Computed values

According to GGA-PBEsol, MnP-type PdGe [Pnma] has a rigidity modulus of 52 GPa and an elastic modulus of 139 GPa.
At the r2SCAN meta-GGA level, a (105) slab of Ti₃Pd₂ [P4/mmm] shows a surface energy of 1.75 J m-2.